At the r2SCAN level, cubic AuAl2 (gold dialuminide) (Fm-3m, #225) (cubic fluorite, shear plane (111), shear direction [11-2], all other σij = 0) shows a strain energy at 1.4% shear strain of 0.4 meV/atom, a strain energy at 3.5% shear strain of 2.5 meV/atom, a strain energy at 7% shear strain of 10.7 meV/atom, a strain energy at 10.5% shear strain of 25.3 meV/atom, a strain energy at 14% shear strain of 46.7 meV/atom and a strain energy at 17.5% shear strain of 75.3 meV/atom.
At the r2SCAN level, GaN (F-43m) (in tension along [110], other stresses relaxed) shows a stored elastic energy at 15% elongation of 172.8 meV/atom, a stored elastic energy at 17.5% elongation of 222.1 meV/atom, a stored elastic energy at 20% elongation of 273.3 meV/atom, a stored elastic energy at 22.5% elongation of 325.8 meV/atom, a stored elastic energy at 25% elongation of 378.4 meV/atom and a stored elastic energy at 27.5% elongation of 430.4 meV/atom.
At the r2SCAN level, hexagonal TaN (tantalum(III) nitride) (P-6m2, #187) (WC-type crystal, [0001] shear loading on (11-20), cell otherwise free to relax) shows a strain energy at 1.4% shear strain of 1.7 meV/atom, a strain energy at 3.5% shear strain of 10.3 meV/atom, a strain energy at 7% shear strain of 40.5 meV/atom, a strain energy at 10.5% shear strain of 88.7 meV/atom and a strain energy at 14% shear strain of 152.4 meV/atom.
At the r2SCAN level, NbAl3 (I4/mmm) (D022 structure, in tension along [001], other stresses relaxed) shows a stored elastic energy at 1% elongation of 1.4 meV/atom, a stored elastic energy at 2.5% elongation of 8.3 meV/atom, a stored elastic energy at 5% elongation of 31.8 meV/atom, a stored elastic energy at 7.5% elongation of 68.8 meV/atom, a stored elastic energy at 10% elongation of 117.1 meV/atom and a stored elastic energy at 12.5% elongation of 175.0 meV/atom.